C6H9N3O2 [P2_12_12_1, #19]; r2SCAN+rVV10; C 2p PDOS per atom integrated over occupied states: 2.6; VBM-referenced center of mass of the occupied C 2p partial DOS: -5.35 eV; H 1s PDOS per atom integrated over occupied states: 0.6; VBM-referenced center of mass of the occupied H 1s partial DOS: -6.67 eV; O 2p PDOS per atom integrated over occupied states: 4.7; VBM-referenced center of mass of the occupied O 2p partial DOS: -3.08 eV
Tc3W2Sc [P4/mmm, #123]; DFT-r2SCAN; average Sc Bader charge: 1.46 e; average W Bader charge: 0.48 e; average Tc Bader charge: -0.80 e
NiBiSbO6 [P4_2nm, #102]; r2SCAN+U; bulk modulus B_0: 174 GPa
Ni4SrB [P6/mmm, #191]; DFT-r2SCAN; Ni 3d PDOS per atom integrated over occupied states: 8.9; occupied Ni 3d band center relative to the Fermi level: -1.72 eV; B 2p PDOS per atom integrated over occupied states: 2.8; occupied B 2p band center relative to the Fermi level: -4.07 eV